{"compound": "AlSnSbO6", "space_group": "P-31c", "method": "r²SCAN", "NN Al–O separation [angstrom]": 1.90, "NN Sb–O separation [angstrom]": 1.98, "NN Sn–O separation [angstrom]": 2.09}
{"compound": "intermetallic WTcIr2", "space_group": "Cmcm", "method": "r²SCAN", "NN Tc–Ir separation [angstrom]": 2.70, "NN W–Ir separation [angstrom]": 2.71}
{"compound": "Rb3LaF6", "space_group": "C2/m", "method": "r²SCAN", "NN La–F separation [angstrom]": 2.33, "NN Rb–F separation [angstrom]": 2.74}
{"compound": "Ga3AlBr6", "space_group": "Cmc21", "method": "r2SCAN+rVV10", "NN Al–Br separation [angstrom]": 2.29, "NN Ga–Br separation [angstrom]": 2.74}